HSE06 predicts that CaTaF7 (space group Imma) has a calculated band gap of 7.04 eV.
r2SCAN+rVV10 predicts that BiI2O2Y (space group P4mm) has a density of 6.72 g/cm³, an energy above competing phases of 20 meV/atom and a cohesive energy of 4.65 eV/atom.